RbAgO (I4/mmm), -0.5% biaxial strain in the (100) plane by r²SCAN -> calculated smallest direct gap 1.841 eV
MgMn2Te3 (P-3m1), lattice fixed to that of CdMn2Te3 by RPBE -> calculated smallest direct gap 0.761 eV
rutile titania (P42/mnm), biaxially strained by +1.5% in the (001) plane by GW (G0W0 from PBE) -> calculated smallest direct gap 3.279 eV [experimental value: unstrained TiO2 (rutile, P42/mnm): smallest direct gap = 3.2 eV]
LiHTe (Pmc21) by HSE06@PBE -> calculated smallest direct gap 2.896 eV
Pb2HfTiO6 (Pmm2) by HSE -> calculated smallest direct gap 3.666 eV
InGaAlAs3 (Cm) by PBE0@PBE -> calculated smallest direct gap 1.945 eV
PbSi4C5 (R3m), +2.4% biaxial strain in the (0001) plane, other dimensions held by mBJ -> calculated smallest direct gap 1.464 eV
YAl2N3 (Cmc21), -2% uniaxial strain along [010] by GGA-PBE -> calculated smallest direct gap 2.515 eV